{"formula": "strontium hafnium titanium oxide Sr2HfTiO6", "sg": "Fm-3m", "xc": "DFT (PBE)", "remark": "doubtful: the cell and its end members may not have kept one structure", "energy of mixing from SrTiO3 and SrHfO3 in the Pm-3m structure [meV/atom]": 4.309}